Simulation summary

With HISS, we obtain for interstitial oxygen near the interface between amorphous SiO$_{2}$ and the underlying amorphous InGaZnO$_{4}$ (3.7 Å into the amorphous InGaZnO4 from interface 1, bonded to 1 O at charge +2, bonded to 2 Ga + 1 In at charge -2) (remark: one site in one model; shallow levels aren't counted; includes a wider rearrangement of the stack; the defect moves or rebonds away from this site; its depth differs with its charge) an equilibrium charge state for E$_{F}$ = E$_{VBM}$ of a-InGaZnO$_{4}$ of 2 e and a defect charge state with the Fermi level at the conduction band edge of amorphous InGaZnO$_{4}$ of -2 e.